Simulation summary

According to rev-vdW-DF2, MoO2Br2 adsorbed on Si-terminated Mo3Si(110) precovered with 5.9 I per nm² (1.35 nm² cell) (remark: the layer rearranges into a higher form than its reference, and a lower one may exist) has a Mo-O bond length within the adsorbate of 2.12 Å.